DFT results

| formula | theory | ΔE_O (RPBE) [eV] |
|---|---|---|
| mitrofanovite Pt₃Te₄(0001) surface | RPBE | 2.07 |